Simulation summary

* hafnium zirconate (HfZrO4) in #7, nearest-neighbor V_O–Sc_Hf pair, O site, CN = 2 Hf + 1 Zr, ⟨d⟩ = 2.11 Å, M = 1 μB (q = 0) and 0 μB (q = -1), metastable geometry for q = -1: HSE ΔQ (0/-1) 2.34 amu^½ Å, largest single-atom relaxation between charge states 0 and -1 0.12 Å
* zinc(II) oxide (ZnO), point defect P_O, total magnetic moment 0 μB for q = +7 and 1 μB for q = +6: HISS (remark: it has rearranged away from the named sites; the same atoms are lower as another defect; an unsure charge correction) ΔQ (+7/+6) 9.65 amu^½ Å, largest single-atom relaxation between charge states +7 and +6 0.82 Å
* 4H-SiC in P63mc, Ge on Si's site next to Mg on Si's site, on the hexagonal site of Si and the quasi-cubic site of Si, net spin 2 μB at charge 0 and 1 μB at charge -1: HISS (remark: the pair isn't bound at some charges) ΔQ (0/-1) 0.82 amu^½ Å, largest single-atom relaxation between charge states 0 and -1 0.07 Å
* c-boron monoarsenide, point defect V_As, total magnetic moment 0 μB for q = +1 and 1 μB for q = 0: r²SCAN (remark: the same atoms are lower as another defect) ΔQ (+1/0) 0.77 amu^½ Å, largest single-atom relaxation between charge states +1 and 0 0.04 Å
* rutile (titania), point defect Co_Ti, spin magnetic moments of 1 and 2 μB in charge states 0 and -1, respectively, metastable in charge state -1: HISS (remark: the same atoms are lower as another defect; depends on the cell's size) ΔQ (0/-1) 2.17 amu^½ Å, largest single-atom relaxation between charge states 0 and -1 0.19 Å
* sinoite (disilicon dinitride oxide), point defect B_Si, total magnetic moment 2 μB for q = +1 and 1 μB for q = 0: r²SCAN (remark: one charge would lose its carrier to a band) ΔQ (+1/0) 1.00 amu^½ Å, largest single-atom relaxation between charge states +1 and 0 0.10 Å
* O interstitial near the interface of SiO2 and Si0.5Ge0.5(001) strained to Si, depth of 0.3 Å in amorphous SiO2 from interface 1, 2 Si neighbor(s) in charge state 0, 2 Si neighbor(s) in charge state -2: HSE (remark: one site in one model; one charge is only metastable; its rebonding leaves an atom further out short of a bond; this method missed its lab check; includes rebonding) ΔQ (0/-2) 17.3 amu^½ Å
* ZrSiO4 in I41/amd, vacancy of Si, net spin 1 μB at charge -3 and 0 μB at charge -4: HISS (remark: one charge is never the lowest (negative U)) ΔQ (-3/-4) 3.26 amu^½ Å, largest single-atom relaxation between charge states -3 and -4 0.23 Å
* gallium(III) nitride (GaN), nearest-neighbor Mg_Ga–Li_Ga pair, total magnetic moment 2 μB for q = +1 and 1 μB for q = 0: HSE (remark: the same atoms are lower as another defect) ΔQ (+1/0) 2.16 amu^½ Å, largest single-atom relaxation between charge states +1 and 0 0.13 Å
* monoclinic zirconium oxide in #14, point defect C_i, spin magnetic moments of 1 and 0 μB in charge states +3 and +2, respectively, metastable in charge state +2: HSE (remark: one charge is never the lowest (negative U)) ΔQ (+3/+2) 2.56 amu^½ Å, largest single-atom relaxation between charge states +3 and +2 0.31 Å
* interstitial oxygen near the 4H-SiC(11-20)/SiO2 interface, depth of 0.6 Å in amorphous SiO2 from interface 1, 2 Si neighbor(s) in charge state +2, 2 Si neighbor(s) in charge state -2: HSE (remark: one site in one model; its rebonding leaves an atom further out short of a bond; the defect moves or rebonds away from this site; not converged with the cell's size; its depth differs with its charge; this method missed its lab check; includes rebonding) ΔQ (0/-2) 23.0 amu^½ Å
* monoclinic HfO2 in P21/c, Sn on Hf's site next to interstitial H, net spin 1 μB at charge 0 and 0 μB at charge -1, in a metastable form at charge -1: HISS (remark: one charge is never the lowest (negative U)) ΔQ (0/-1) 2.03 amu^½ Å, largest single-atom relaxation between charge states 0 and -1 0.19 Å
* Si on Hf's site near the interface of orthorhombic Hf0.5Zr0.5O2(100) on amorphous SiO2, 6.3 Å into the orthorhombic Hf0.5Zr0.5O2 from interface 1, at a site bonded to 7 O: HSE (remark: one site in one model; a metastable level; this method missed its lab check; includes rebonding) ΔQ (+1/0) 9.0 amu^½ Å
* C in Fd-3m, S on C's site, net spin 0 μB at charge +2 and 1 μB at charge +1: r²SCAN ΔQ (+2/+1) 0.91 amu^½ Å, largest single-atom relaxation between charge states +2 and +1 0.15 Å
* interstitial hydrogen near the interface between amorphous Al2O3 and the underlying amorphous Si3N4, d = 3.8 Å from interface 2 into a-Si3N4, bonding: 1 N (q = +1), 1 Si (q = -1): HSE (remark: one site in one model; a metastable level; its rebonding leaves an atom further out short of a bond; the H stays a proton, with its electrons on the stack's own atoms; not converged with the cell's size; its depth differs with its charge; this method missed its lab check; includes rebonding) ΔQ (0/-1) 10.3 amu^½ Å
* near-interface interstitial H atom in the SiO2-on-GaN(1-100) stack, d = 2.1 Å from interface 1 into a-SiO2, bonding: 1 O (q = +1), 1 Ga (q = -1): HSE (remark: one site in one model; one charge is only metastable; its depth differs with its charge; this method missed its lab check; includes rebonding) ΔQ (+1/-1) 10.8 amu^½ Å
* indium(III) phosphide (InP), point defect Pt_In, total magnetic moment 2 μB for q = +1 and 3 μB for q = 0: HISS (remark: the spin is unsure) ΔQ (+1/0) 2.21 amu^½ Å, largest single-atom relaxation between charge states +1 and 0 0.11 Å
* monoclinic indium gallium zinc oxide (InGaZnO4) in #10, nearest-neighbor Li_Zn–Al_Ga pair, ordered-cation model, N↑ − N↓ equivalent to 2 μB at q = +1 and 1 μB at q = 0: HSE (remark: the pair isn't bound at some charges) ΔQ (+1/0) 2.70 amu^½ Å, largest single-atom relaxation between charge states +1 and 0 0.15 Å
* wurtzite AlN in P63mc, Si on Al's site next to a vacancy of N, net spin 0 μB at charge +2 and 1 μB at charge +1: DD-r2SCAN (remark: the pair isn't bound at some charges) ΔQ (+2/+1) 2.09 amu^½ Å, largest single-atom relaxation between charge states +2 and +1 0.24 Å
* bixbyite indium sesquioxide, point defect N_i, total magnetic moment 1 μB for q = +2 and 2 μB for q = +1: HSE ΔQ (+2/+1) 7.93 amu^½ Å, largest single-atom relaxation between charge states +2 and +1 1.10 Å
* magnesia (MgO), point defect Hf_Mg, total magnetic moment 0 μB for q = +2 and 1 μB for q = +1: r²SCAN ΔQ (+2/+1) 1.12 amu^½ Å, largest single-atom relaxation between charge states +2 and +1 0.11 Å
* elemental silicon (Si), nearest-neighbor Te_Si–Pt_Si pair, total magnetic moment 0 μB for q = +2 and 1 μB for q = +1: HSE ΔQ (+2/+1) 1.98 amu^½ Å, largest single-atom relaxation between charge states +2 and +1 0.11 Å
* HfSiO4 in I41/amd, F on O's site, net spin 0 μB at charge +1 and 1 μB at charge 0: HSE (remark: one charge is never the lowest (negative U)) ΔQ (+1/0) 4.91 amu^½ Å, largest single-atom relaxation between charge states +1 and 0 0.71 Å
* diamond-cubic Ge in Fd-3m, Bi on Ge's site next to P on Ge's site, net spin 0 μB at charge +2 and 1 μB at charge +1: HISS (remark: one charge is never the lowest (negative U); the pair isn't bound at some charges) ΔQ (+2/+1) 2.87 amu^½ Å, largest single-atom relaxation between charge states +2 and +1 0.26 Å
* rutile stannic oxide, point defect N_O, spin magnetic moments of 1 and 2 μB in charge states +4 and +3, respectively, metastable in charge state +4: DD-r2SCAN (remark: it has rearranged away from the named sites; the same atoms are lower as another defect; one charge is never the lowest (negative U); an unsure charge correction) ΔQ (+4/+3) 6.38 amu^½ Å, largest single-atom relaxation between charge states +4 and +3 0.63 Å
* interstitial H near the interface of pseudomorphic Si on Si0.75Ge0.25(001), 4.1 Å from interface 1 into the Si, q = +1: bonded to 2 Si, q = -1: bonded to 1 Si: HSE (remark: one site in one model; this method missed its lab check; includes rebonding) ΔQ (+1/-1) 4.9 amu^½ Å
* β-trisilicon tetranitride in #176, nearest-neighbor V_N–C_Si pair, N site in a shell of 3 Si, mean radius 1.74 Å, charge states -1 and -2 with net moments of 0 μB and 1 μB respectively, the -1 state being metastable: HISS ΔQ (-1/-2) 1.02 amu^½ Å, largest single-atom relaxation between charge states -1 and -2 0.11 Å
* hexagonal lanthanum(III) oxide, point defect N_O, total magnetic moment 1 μB for q = 0 and 0 μB for q = -1: DD-r2SCAN ΔQ (0/-1) 2.79 amu^½ Å, largest single-atom relaxation between charge states 0 and -1 0.08 Å
* 2H-molybdenum(IV) sulfide in #194, point defect Re_Mo, total magnetic moment 0 μB for q = +1 and 1 μB for q = 0: HISS ΔQ (+1/0) 2.29 amu^½ Å, largest single-atom relaxation between charge states +1 and 0 0.12 Å
* α-aluminium oxide in #167, nearest-neighbor V_O–V_O pair, total magnetic moment 1 μB for q = +1 and 0 μB for q = 0: r²SCAN ΔQ (+1/0) 1.53 amu^½ Å, largest single-atom relaxation between charge states +1 and 0 0.14 Å
* interstitial hydrogen near the interface between GeO2 and Ge(001), bonded to 1 O (charge +1) or 1 Ge (charge -1), 2.5 Å into Ge from interface 2: HSE (remark: one site in one model; includes a wider rearrangement of the stack; not converged with the cell's size; its depth differs with its charge; this method missed its lab check; includes rebonding) ΔQ (+1/-1) 20.5 amu^½ Å
* wurtzite beryllia in #186, point defect V_O, total magnetic moment 0 μB for q = +2 and 1 μB for q = +1: DD-r2SCAN ΔQ (+2/+1) 1.80 amu^½ Å, largest single-atom relaxation between charge states +2 and +1 0.37 Å